Simulation summary

tetragonal Nb5Se4 (110)/cubic CaSe (100) / r2SCAN+rVV10 (remark: this method failed a lab check: work of separation) / work of separation: 0.561 J/m²
orthorhombic LaInO3 (110)/orthorhombic GdScO3 (110) interface, lattice match 4 / r2SCAN+rVV10 with HSE06 band edges (remark: 4f levels left out) / valence offset (film less substrate): 0.168 eV / conduction offset (film less substrate): -1.77 eV
Bi3NaSc6 in P4mm, No. 99 / r2SCAN+rVV10 / formation energy: -0.47 eV/atom
cubic NiSi2 (111)/cubic Li2O (111) / r2SCAN+rVV10 (remark: this method failed a lab check: work of separation) / work of separation: 0.901 J/m²